Simulation summary

formula	theory	remark	log10 of the rate constant in cm³ molecule⁻¹ s⁻¹ (100 °C, triplet path, high-pressure limit)	log10 of the rate constant in cm³ molecule⁻¹ s⁻¹ (200 °C, triplet path, high-pressure limit)	log10 of the rate constant in cm³ molecule⁻¹ s⁻¹ (300 °C, triplet path, high-pressure limit)	log10 of the rate constant in cm³ molecule⁻¹ s⁻¹ (400 °C, triplet path, high-pressure limit)
the gas-phase ligand exchange Ni(CH2CHCH2)Cp + SiH2Cl2 → NiHCp + SiHCl2CH2CHCH2	transition-state theory with Eckart tunneling on r2SCAN-D4//ωB97X-D3(BJ)	not checked against measurements; needs a change of spin, so may be far slower	-27.6	-24.9	-23.1	-21.9